Simulation summary

Task: estimate the r²SCAN result for Mg6AgIn3 (P21/m).
Answer: nearest neighbours (Mg–Ag) 2.94 Å, nearest neighbours (Mg–Mg) 3.03 Å and nearest neighbours (Mg–In) 3.08 Å

Q: What does r²SCAN give for Sc3NiAl2C (scandium nickel aluminum carbide) (Fd-3m)?
A: The nearest neighbours (Sc–C) is 2.31 Å and the nearest neighbours (Ni–Al) is 2.58 Å.